| crystal | symmetry | theory | result |
|---|---|---|---|
| trigonal ZrTlKF6 | P-31c | DFT-r2SCAN | Zr-site V_zz 4.13 ×10²¹ V/m²; quadrupole asymmetry parameter for zirconium 0.00; modulus of the zirconium nuclear quadrupole coupling e²Qq/h 17.6 MHz; highest nuclear quadrupole resonance frequency of zirconium 5.27 MHz; F-site V_zz 2.39 ×10²¹ V/m²; quadrupole asymmetry parameter for fluorine 0.31 |
| monoclinic SnSr2S4 | P21/c | r2SCAN+rVV10 | Sn-site V_zz -5.21 ×10²¹ V/m²; quadrupole asymmetry parameter for tin 0.75 |
| monoclinic Pd3NiTi2ZrAs4 | Pm | DFT-r2SCAN | Zr-site V_zz 4.29 ×10²¹ V/m²; quadrupole asymmetry parameter for zirconium 0.47; modulus of the zirconium nuclear quadrupole coupling e²Qq/h 18.3 MHz; highest nuclear quadrupole resonance frequency of zirconium 5.26 MHz; Ni-site V_zz 3.03 ×10²¹ V/m²; quadrupole asymmetry parameter for nickel 0.16 |
| ScZr5Rh6 | Cmmm | DFT-r2SCAN | Sc-site V_zz 0.49 ×10²¹ V/m²; quadrupole asymmetry parameter for scandium 0.08; modulus of the scandium nuclear quadrupole coupling e²Qq/h 2.62 MHz; highest nuclear quadrupole resonance frequency of scandium 0.561 MHz |
| monoclinic Gd2Te4O11 | C2/c | DFT-r2SCAN | Gd-site V_zz -7.06 ×10²¹ V/m²; quadrupole asymmetry parameter for gadolinium 0.97; modulus of the gadolinium nuclear quadrupole coupling e²Qq/h 217 MHz; highest nuclear quadrupole resonance frequency of gadolinium 124 MHz |
| CsCdAuTe2 | Cmme | r2SCAN+rVV10 | Te-site V_zz -11.9 ×10²¹ V/m²; quadrupole asymmetry parameter for tellurium 0.89 |
| tetragonal SnPd4Ca2Sb3 | P-4m2 | DFT-r2SCAN | Ca-site V_zz 0.69 ×10²¹ V/m²; quadrupole asymmetry parameter for calcium 0.53; modulus of the calcium nuclear quadrupole coupling e²Qq/h 0.685 MHz; highest nuclear quadrupole resonance frequency of calcium 0.143 MHz; Sn-site V_zz -14.8 ×10²¹ V/m²; quadrupole asymmetry parameter for tin 0.00 |
| orthorhombic AuFrO2 | Cmcm | r2SCAN+rVV10 | Fr-site V_zz 10.5 ×10²¹ V/m²; quadrupole asymmetry parameter for francium 0.01; O-site V_zz -14.2 ×10²¹ V/m²; quadrupole asymmetry parameter for oxygen 0.36; modulus of the oxygen nuclear quadrupole coupling e²Qq/h 8.78 MHz; highest nuclear quadrupole resonance frequency of oxygen 2.57 MHz |
| hexagonal PdLaSb | P63/mmc | r2SCAN+rVV10 | Pd-site V_zz 14.9 ×10²¹ V/m²; quadrupole asymmetry parameter for palladium 0.00; modulus of the palladium nuclear quadrupole coupling e²Qq/h 238 MHz; highest nuclear quadrupole resonance frequency of palladium 71.5 MHz; Sb-site V_zz -9.71 ×10²¹ V/m²; quadrupole asymmetry parameter for antimony 0.00 |
| orthorhombic MoO8P2 | Pnma | DFT-r2SCAN | Mo-site V_zz -5.89 ×10²¹ V/m²; quadrupole asymmetry parameter for molybdenum 0.94; modulus of the molybdenum nuclear quadrupole coupling e²Qq/h 3.13 MHz; highest nuclear quadrupole resonance frequency of molybdenum 0.836 MHz |
| monoclinic NiMgY2O6 | P21/c | r2SCAN+U | Y-site V_zz -6.96 ×10²¹ V/m²; quadrupole asymmetry parameter for yttrium 0.13; Mg-site V_zz -0.45 ×10²¹ V/m²; quadrupole asymmetry parameter for magnesium 0.64; modulus of the magnesium nuclear quadrupole coupling e²Qq/h 2.19 MHz; highest nuclear quadrupole resonance frequency of magnesium 0.614 MHz |
| tetragonal RhBaGe | P4/nmm | r2SCAN+rVV10 | Ge-site V_zz -0.63 ×10²¹ V/m²; quadrupole asymmetry parameter for germanium 0.00; modulus of the germanium nuclear quadrupole coupling e²Qq/h 3.00 MHz; highest nuclear quadrupole resonance frequency of germanium 0.501 MHz |
| triclinic C6H18HgMnN4Sb2Se5 | P-1 | r2SCAN+rVV10 | Mn-site V_zz -1.97 ×10²¹ V/m²; quadrupole asymmetry parameter for manganese 0.74; modulus of the manganese nuclear quadrupole coupling e²Qq/h 15.7 MHz; highest nuclear quadrupole resonance frequency of manganese 4.34 MHz |
| rhombohedral In2Zn2Ca2Sr | R-3m | DFT-r2SCAN | In-site V_zz 3.69 ×10²¹ V/m²; quadrupole asymmetry parameter for indium 0.00; modulus of the indium nuclear quadrupole coupling e²Qq/h 68.8 MHz; highest nuclear quadrupole resonance frequency of indium 11.5 MHz |
| tetragonal InTiCo2 | P4/mmm | DFT-r2SCAN | Co-site V_zz -2.49 ×10²¹ V/m²; quadrupole asymmetry parameter for cobalt 0.00; modulus of the cobalt nuclear quadrupole coupling e²Qq/h 25.3 MHz; highest nuclear quadrupole resonance frequency of cobalt 5.42 MHz; Ti-site V_zz 2.54 ×10²¹ V/m²; quadrupole asymmetry parameter for titanium 0.00 |
| orthorhombic In3Zr2Hf | Cmmm | DFT-r2SCAN | Hf-site V_zz 14.8 ×10²¹ V/m²; quadrupole asymmetry parameter for hafnium 0.09; modulus of the hafnium nuclear quadrupole coupling e²Qq/h 1203 MHz; highest nuclear quadrupole resonance frequency of hafnium 258 MHz; Zr-site V_zz 5.42 ×10²¹ V/m²; quadrupole asymmetry parameter for zirconium 0.06 |